Simulation summary

Q: What does PBEsol ΔSCF on r2SCAN+rVV10 geometries give for a C atom (in C6H16NSi; bonded to 3 H and C; one of 4 alike) of reacted SiH3(NiPr2) (split into C6H16NSi (on O) and H (on Si)) on OH-terminated amorphous SiO₂ (4.1 OH nm⁻²) (surface concentration Γ = 0.69 nm⁻²) (remark: its lab check passed, but had no case like this; one small patch, and a learned potential made the glass; the surface is metastable, as it has a lower form; other products may be lower)?
A: The core-level C 1s binding energy (from the vacuum level of the adsorbate-free surface, calibrated to one measured line) is 290.11 eV.